Q: What does WC give for Sr2Ca2SiGe in Imma (+1.5% biaxial strain in the (001) plane)?
A: The CBM effective mass is 0.29 m0.

Q: What does rVV10 give for ZnNi2Br6 in P-31m (in the CdNi2Br6 lattice)?
A: The theoretical E_gap is 0.88 eV.

Q: What does DFT (PBEsol) give for MnCo2InN in P4/mmm (-0.8% uniaxial strain along [001])?
A: The E(ε) − E(0) is 0.431 meV atom⁻¹ and the uniaxial stress σ (positive in tension) is -0.862 GPa.

Task: estimate the DFT-LDA result for MnFe3PtCo in Pmm2 (remark: doubtful).
Answer: V/N 10.9 Å3/atom